Calculated properties

Calculations on cleavage fracture on a (100) plane decorated with Sc_Cu substitutional defects in Cu in Fm-3m (1 Sc per 4 primitive in-plane unit cells (planar density 3.92 × 10¹⁴ cm⁻²), electrically neutral cell, fracture plane between layers initially 1.79 Å apart) with r²SCAN (remark: not checked against measurements) yield a change in the work of rigid separation from the pure host value, per scandium atom of -0.13 eV, a peak tensile stress in unrelaxed cleavage of 21.9 GPa and a peak traction change Δσ$_{max}$/σ$_{max}$,0 relative to the pure crystal of -6.9 %. With LAK on r²SCAN geometries, we obtain for an O atom (bonded to 1 In and 3 Zn; 3.26 Å from the defect) at interstitial H (charge -1; as H on metal; nearest metals Zn at 1.6 Å, In at 1.8 Å, Zn at 2.4 Å, Zn at 2.9 Å and Zn at 3.1 Å) in amorphous ternary oxide containing indium and zinc in a mole ratio of 1 to 2 (remark: such values missed their lab check; a learned potential made the glass; usually not the lowest form at this charge) a C_Q(¹⁷O) of -2.62 MHz. Calculations on Al(EtCp)(CH3)2 adsorbed on Al-terminated Ni2Al3(10-11) with detailed balance with unit sticking on rev-vdW-DF2 (remark: this method missed its lab check on binding energies; an adsorbate's ring lies on the surface, and has nearly left its metal) yield a log₁₀ of the desorption rate coefficient in s⁻¹ at 200 °C of -2.3, a log₁₀ of the desorption rate coefficient in s⁻¹ at 300 °C of 1.4 and a log₁₀ of the desorption rate coefficient in s⁻¹ at 400 °C of 4.0. With harmonic transition-state theory on RPBE//rev-vdW-DF2, we obtain for the decomposition of surface-bound CH$_{3}$CH(CH$_{3}$)OH to surface-bound CH$_{3}$CH(CH$_{3}$)O and H on Rh(111) with 3.0 coadsorbed PF$_{3}$ per nm² (lateral cell area: 1.01 nm²) (remark: may be too fast, as any rise to the separated fragments isn't counted) a log10 k$_{fwd}$ (s⁻¹) at 200 °C of 3.8, a log10 k$_{fwd}$ (s⁻¹) at 300 °C of 5.4 and a log10 k$_{fwd}$ (s⁻¹) at 400 °C of 6.5. Calculations on La incorporated on the Hf sublattice in hafnon (HfO$_{4}$Si) (spin-polarized, total moment 2 μB at charge state +1 and 1 μB at charge state 0) with HISS (remark: such values missed their lab check) yield a photoluminescence linewidth at 0 K for recombination of a conduction-band electron with the defect in charge state +1 of 0.64 eV. With HSE06 ΔSCF on r²SCAN+rVV10 geometries, we obtain for a Cl atom (in Cl2Zr; bonded to Zr) of reacted ZrCl4 (split into Cl2Zr (on N and Si) and 2 × Cl (on Si)) on pristine (10-10) facet of β-phase Si$_{3}$N$_{4}$ (0.76 nm⁻² coverage) (remark: its lab check passed, but had no case like this; other products may be lower) a Cl 2p3/2 binding energy (referenced to the vacuum level of the adsorbate-free surface, calibrated to one measured line) of 205.09 eV. Calculations on Cd on Ge's site in Ge4Se3S in P-1 (an ordered alloy, on the 2i site with 1 S + 2 Se neighbours at a mean 2.53 Å) with HSE06 yield a shortest Cd–S bond length, q = 0 of 2.55 Å, a Cd dopant offset from the lattice site at q = 0 of 0.08 Å, a shortest Cd–S bond length, q = -2 of 2.72 Å and a Cd dopant offset from the lattice site at q = -2 of 0.31 Å. With HSE06, we obtain for Gd on Pb's site in galena (PbS) in Fm-3m (remark: a further charge may be stable; this method missed its lab check) a highest stable charge state of 1 e and a lowest value of q among the stable charge states of 0.00 e. With PBEsol on r²SCAN+rVV10 geometries, we obtain for N impurity replacing O at the 180° DW on (010) in the polar o-phase (Pca2_1) of Hf$_{0.5}$Zr$_{0.5}$O$_{2}$ (with the tetragonal pattern kept and the polar layers in register, cations ordered in planes that alternate along c, at -1% biaxial strain across the polar axis, charge -1, defect at (0.25, 0.75, 0.25) of the non-polar parent's cell, 3-fold O site, one defect per 53 Å² of wall, wall moving with oxygen staying in its cation tetrahedron) (remark: not checked against measurements; the wall slides freely from some places; uncorrected for its images' field, which can attract the wall) a largest overall uphill energy for the domain wall to get past the defect, easier of the two directions of 0.463 eV and an overall energy barrier for the domain wall to pass the defect, harder direction of 0.495 eV. With binary-encounter-Bethe (BEB) theory on G0W0 levels//ωB97X-D3(BJ), we obtain for gaseous RuBr (name: ruthenium monobromide) (remark: not checked against measurements) an electron-impact ionisation rate coefficient for Maxwellian electrons at kT = 2 eV of 9e-16 m³/s, an electron-impact ionisation rate coefficient for Maxwellian electrons at kT = 3 eV of 5.5e-15 m³/s, an electron-impact ionisation rate coefficient for Maxwellian electrons at kT = 5 eV of 2.7e-14 m³/s and an electron-impact ionisation rate coefficient for Maxwellian electrons at kT = 10 eV of 1.1e-13 m³/s. With HSE06 on r²SCAN geometries, we obtain for an O atom (bonded to 2 In and 1 Ga; 3.50 Å from the defect) at an O vacancy holding one H (charge -1; as H on metal; the missing O was bonded to 2 In and 1 Ga; nearest metals In at 1.6 Å, Ga at 1.8 Å, In at 2.5 Å, Ga at 3.1 Å and Ga at 3.3 Å) in amorphous ternary oxide containing indium and gallium in a mole ratio of 1 to 2 (remark: such values missed their lab check; a learned potential made the glass; metals trap two of the electrons, and in HSE06 such forms are almost never as stable as charge +1) a C_Q(¹⁷O) of 5.63 MHz. With HSE06-D3(BJ)//r²SCAN+rVV10 with a CCSD(T) cluster correction, we obtain for the reaction O-AlMeCl* + NH3 → O-AlMe(NH2)* + HCl (co-reactant's ligand exchange; following O-H* + AlMe2Cl → O-AlMeCl* + CH4; the grafted Al is bonded to one O and one OH of the surface) on α-cristobalite SiO2(101) with 4.9 single silanols per nm² (1.63 nm² cell) (remark: not checked against measurements; includes a rearrangement of the surface) an E(pre-reaction complex) − E(surface) − E(gas-phase reactant) of -1.23 eV. With RPBE, we obtain for an isolated S adatom on Ir(111) (remark: the same calculation in r2SCAN+rVV10 missed its lab check on barriers) a hopping diffusion barrier E$_{hop}$ along the lowest-barrier direction of 0.642 eV. Calculations on an O atom (bonded to 2 Ga and 1 Zn; 3.68 Å from the defect) at an O vacancy (charge 0; the missing O was bonded to 1 In, 1 Ga and 1 Zn; nearest metals Ga at 1.6 Å, Zn at 1.8 Å, In at 2.5 Å, Zn at 3.2 Å and Ga at 3.3 Å) in a-In–Ga–Zn–O with cation ratio In:Ga:Zn = 1:2:1 with r²SCAN (remark: not checked against measurements; a learned potential made the glass; with the core hole its sign may differ) yield an O 1s BE shift (initial state only) vs. mean O BE of the defect-free film of 0.09 eV and an initial-state contribution to the O 1s binding energy shift, referenced to the same atom with no defect present of -0.01 eV. Calculations on a Zn atom (bonded to 4 O at 1.92 to 2.07 Å) in amorphous ternary oxide containing indium and zinc in a mole ratio of 1 to 5 (defect-free, melt-quenched sample 4) with r²SCAN (remark: such values missed their lab check; a learned potential made the glass) yield a C_Q(⁶⁷Zn) of 16.3 MHz and an asymmetry parameter η of the electric field gradient tensor of 0.35. With r²SCAN, we obtain for an In atom (bonded to 6 O at 2.04 to 2.33 Å) in a-In–Ga–Zn–O with cation ratio In:Ga:Zn = 2:1:2 (defect-free, melt-quenched sample 5) (remark: such values missed their lab check, which had only other elements; a learned potential made the glass) a QCC C_Q for In-115 of 170 MHz and an asymmetry parameter η of the electric field gradient tensor of 0.43.